First-principles data

When the 3C-Ag(100)/orthorhombic RuP2(101) interface is calculated with r²SCAN+rVV10, the d_min (film–substrate) is 2.48 Å and the interface dipole potential is -0.692 eV.
When the body-centered cubic Li(110)/hexagonal MoN(10-11) interface, coincidence cell 3 is calculated with r²SCAN+rVV10, the work of separation is 2.37 J/m², the d_min (film–substrate) is 1.97 Å and the contact potential difference is -0.591 eV.
When a Cu3Au-type NbIr3(110)/hexagonal BN(0001) Schottky contact is calculated with r²SCAN+rVV10 with HSE06 band edges (remark: this method failed a lab check: a barrier's change between two metals on one substrate), the Φ_Bn is 2.32 eV and the Φ_Bp is 3.20 eV.
We ran r²SCAN+rVV10 on the hexagonal WC(10-11)/trigonal Ag2BaS2(0001) interface (remark: this method failed a lab check: work of separation) and found that its work of separation is 2.10 J/m².
We ran r²SCAN+rVV10 on the rhombohedral AlF3(01-12)/cubic PbSe(100) interface and found that its work of separation is 0.222 J/m², its d_min (film–substrate) is 2.87 Å and its interface dipole potential is -0.189 eV.
When the rhombohedral InF3(0001)/rhombohedral IrF3(0001) interface is calculated with r²SCAN+rVV10, the d_min (film–substrate) is 2.01 Å.
We ran r²SCAN+rVV10 with HSE06 band edges on C2/c Ta2O5(100) on Pbca HfO2(011) and found that its valence band offset ΔE_v (positive if lower in HfO2) is -0.115 eV and its conduction band offset ΔE_c (positive if lower in HfO2) is -1.44 eV.
We ran r²SCAN+rVV10 on the tetragonal CuAl2(101)/trirutile-type Bi2MgO6(100) interface (remark: this method failed a lab check: work of separation) and found that its work of separation is 4.52 J/m².
We ran DFT-r2SCAN on AlAs(001) covered by Ta and found that its interface energy E_int is 0.919 J/m².
We ran r²SCAN+rVV10 with HSE06 band edges on the orthorhombic RuP2(101)/cubic CsCl(100) heterojunction and found that its valence band offset ΔE_v (positive if lower in CsCl) is 3.30 eV and its conduction band offset ΔE_c (positive if lower in CsCl) is -2.25 eV.
When GaN with a Hf2Y2O7 overlayer is calculated with r²SCAN with hybrid band edges (remark: a learned potential made the glass; this method failed a lab check: barrier for electrons), the conduction band offset ΔE_c (positive if lower in GaN) is 1.73 eV.
We ran HSE06 with r²SCAN's spin-orbit shift on the Mo0.75W0.25Te2/WTe2 vdW heterojunction and found that its calculated bandgap of WTe2 is 1.14 eV and its calculated bandgap of Mo0.75W0.25Te2 is 1.33 eV.
When the monoclinic Al2O3(100)/tetragonal AgIn5Se8(001) heterojunction is calculated with r²SCAN+rVV10 with HSE06 band edges, the valence band offset ΔE_v (positive if lower in AgIn5Se8) is -2.01 eV and the conduction band offset ΔE_c (positive if lower in AgIn5Se8) is 3.44 eV.
We ran DFT-r2SCAN on cobalt in aluminum at 750 K and found that its free energy of solute segregation to grain boundaries is -0.695 eV, its segregation energy at the most favourable site is -1.09 eV and its volume increase per atom of solute in solid solution is -11.0 Å³.
When the cubic AlAs(110)/tetragonal Pb2ZrTiO6(110) [perovskite (100)] interface, coincidence cell 2 is calculated with r²SCAN+rVV10, the work of separation is 1.25 J/m², the d_min (film–substrate) is 1.76 Å and the interface dipole potential is 2.03 eV.
We ran r²SCAN+rVV10 on the B1 LaBi(100)/cubic RuAl(100) interface and found that its work of separation is 3.05 J/m², its d_min (film–substrate) is 2.54 Å and its contact potential difference is -0.592 eV.